[r2SCAN0] Sr₃BN₃ (P4/mmm), lattice fixed to that of Ca₃BN₃: theoretical energy gap = 2.3 eV
[GGA-PBEsol] TiMo₂TaSi₄ (Pmm2), [010] axis strained uniaxially by -3%: theoretical energy gap = 0.0 eV
[r²SCAN] AgZn2AlS4 (I-42m): theoretical energy gap = 2.4 eV
[HSE] YCuTe₂O₈ (P1̄): theoretical energy gap = 0.0 eV